Rh₃Y₂Ge [R-3m, rhombohedral]
functional: LAK
remark: not checked against measurements
product ρλ of resistivity and mean free path (constant mean free path, along a): 19.9 ×10⁻¹⁶ Ω m²
product ρλ of resistivity and mean free path (constant mean free path, along c): 8.28 ×10⁻¹⁶ Ω m²
product ρλ of resistivity and mean free path (constant mean free path, averaged over directions): 13.6 ×10⁻¹⁶ Ω m²

4H-SiC [P6₃mc, hexagonal], O–C complex (OC–CSi), 4H polytype, charge +2, on the Si site with 4 C at 1.88 to 1.89 Å and the C site with 4 Si at 1.88 to 1.90 Å, atom: O with 3 Si at 1.84 Å, part of the defect
functional: HSE06 ΔSCF on r²SCAN geometries
remark: such values missed their lab check
core-level O 1s binding-energy shift (relative to O on C's site at charge +2): -0.42 eV